Calculated properties

1. LaMoO3 in Pnma: r²SCAN+U ΔE$_{f}$ -2.96 eV/atom
2. strontium aluminum nitride Sr$_{3}$Al$_{2}$N$_{4}$ in Pnna: DFT-r2SCAN r2SCAN-calculated ε$_{inf}$ 5.02
3. rubidium nickel boride RbNi$_{2}$B$_{2}$ in Cmcm: DFT-r2SCAN surface energy γ of the lowest-energy face in its most stable termination 0.31 J/m², work function Φ for the most stable facet and termination 2.78 eV
4. iron nickel silicide FeNiSi$_{4}$ in P4/mmm, (101) slab, NSP calculation: DFT-r2SCAN work function Φ 5.20 eV
5. Sc2TaNbSi4O16 in P-4m2: DFT-HSE06 computed band-gap energy 4.50 eV
6. W$_{2}$TeSe$_{3}$ in P6$_{3}$/mmc: r²SCAN+rVV10 calculated density 9.20 g/cc, E$_{compound}$ − E$_{competing}$ phases 19 meV per atom, cohesive energy per atom 5.04 eV/atom
7. PrCo2Ge2 in I4/mmm, #139, (001) surface plane: PET-MAD, on structures that it relaxed and DFT didn't (remark: on the Pr side of (001), next to Ge and Pr) activation energy for dissociative chemisorption of H$_{2}$(g) (ML potential energies and geometries) 0.19 eV, energy barrier for H$_{2}$(ads) dissociation from a machine learning force field (MLFF), with structures optimised by the same model 0.28 eV, transition-state energy for H$_{2}$ dissociation (MLIP energies and geometries) 0.19 eV
8. lanthanum yttrium oxide LaYO$_{2}$ in C2/m: DFT-r2SCAN volume per atom 18.4 Å^3/atom
9. intermetallic Rh$_{2}$TiAl in I4/mmm: DFT-r2SCAN shear modulus G 99 GPa, Young modulus 256 GPa
10. intermetallic Mg$_{2}$Al$_{7}$ in P$\bar{3}$1m: DFT-r2SCAN magnetic moment 0.00 μ_B/atom
11. Ba4CaLaFe6O16 in Pmmm: r²SCAN+U shear modulus G 73 GPa, Young modulus 187 GPa
12. scandium vanadium silicide Sc$_{3}$V$_{2}$Si$_{3}$ in P6$_{3}$/mcm: DFT-r2SCAN highest magnetic moment on any atom 1.44 Bohr magnetons, net magnetization 0.00 T, modulus of the electron spin polarization P(E$_{F}$) 0.00 %, lowest energy among non-FM spin configurations, referenced to FM -79 meV per magnetic atom
13. Al$_{2}$SF$_{4}$(111) in P4$_{2}$/n: DFT-r2SCAN E$_{surf}$ 0.64 J/m²
14. cesium niobium aluminum arsenide Cs$_{4}$NbAlAs$_{4}$ in I222: r²SCAN+rVV10 calculated density 4.36 g/cc, E$_{compound}$ − E$_{competing}$ phases -12 meV per atom, cohesive energy per atom 3.31 eV/atom
15. ScNbFeAl3 in P-3m1, (20-21) surface: DFT-r2SCAN E$_{surf}$ 1.78 J/m²
16. thallium silver iodide Tl$_{3}$AgI$_{4}$ in Pmmn: DD-RSH-CAM with spin-orbit coupling computed band-gap energy 3.04 eV
17. CsHf3N4 in R-3m: DFT-r2SCAN magnetic moment 0.00 μ_B/atom
18. thallium indium phosphide TlIn$_{7}$P$_{8}$ in P$\bar{4}$2m: r²SCAN+rVV10 ΔE$_{f}$ -0.28 eV/atom
19. Hf$_{2}$SnGeO$_{8}$ in I$\bar{4}$2m: DFT-HSE06 computed E$_{g}$^dir 4.42 eV, computed band gap including spin-orbit coupling 4.25 eV
20. K16Hg5Te8 in P4/mmm, (001) surface: DFT-r2SCAN E$_{surf}$ 0.25 J/m²
21. hafnium germanide HfGe in I4$_{1}$/amd: DFT-r2SCAN compression modulus 137 GPa
22. CuBeGaSe3 in P21: DD-r²SCANH with spin-orbit coupling offset of the lowest direct gap above the band gap computed with DD-r²SCANH 0.07 eV
23. Ge$_{4}$Re$_{3}$Te$_{3}$ in Im$\bar{3}$m: DFT-HSE06 computed band-gap energy 1.09 eV
24. Sr$_{9}$O$_{8}$S in P$\bar{3}$m1: DFT-HSE06 computed band-gap energy 3.02 eV